Computed values

Calculations on wurtzite lithium bromide with GGA-PBE yield a magnetic moment of 0.00 μB/atom.
Calculations on Ru1 Se1 V1 (F$\bar{4}$3m) (double counting: fixed, kelvin: 600) with PBEsol+DMFT at 600 K with a fixed double counting, paramagnetic yield a paramagnet's gap by DMFT of 0.0 eV, a mass enhancement by DMFT of 1.6, an electronic heat capacity coefficient γ by DMFT, per formula unit of 9.1 mJ/(mol K²), a paramagnet's largest lasting local moment along one axis by DMFT of 0.7 μB and a largest instantaneous local moment along one axis by DMFT of 1.99 μB.
Calculations on rhenium tetrachloride (ReCl$_4$) (P2/m) with r²SCAN+rVV10 yield a density of 4.69 g/cm³ and a cohesive energy of 3.49 eV/atom.
Calculations on Cs3NaPb8O18 (P2/m) with r²SCAN+rVV10 yield a magnetic moment of 0.00 μB/atom.
With r²SCAN+rVV10, we obtain for Cs1 Pa1 S3 (P6$_3$/mmc) a volume of 32.8 Å³/atom.
Calculations on Ca2 F8 Th1 (I4/mmm) with PBE0 yield a magnetic moment of 0.00 μB/atom.
With r²SCAN+U+rVV10, we obtain for Mn1 O4 V1 (C2/m) (remark: the magnetic order is undecided) a largest atomic moment of 3.25 μB, a magnetisation of 0.00 T and a lead of parallel spins over the best other order of 0.0 meV per magnetic atom.
With PBEsol+DMFT at 600 K with a fixed double counting, paramagnetic, we obtain for Al1 C1 Mn3 (Pm$\bar{3}$m) (double counting: fixed, kelvin: 600) a paramagnet's gap by DMFT of 0.0 eV, a paramagnet's largest lasting local moment along one axis by DMFT of 2.2 μB and a largest instantaneous local moment along one axis by DMFT of 2.77 μB.